Computed values

amorphous InGaZnO4 of low density (5.53 g/cm³), Zn atom (bonded to 4 O at 1.93 to 2.04 Å), defect-free, quenched sample 8
functional: r²SCAN
remark: such values missed their lab check; a learned potential made the glass
C_Q(⁶⁷Zn): 17.7 MHz
quadrupolar asymmetry parameter ηQ: 0.53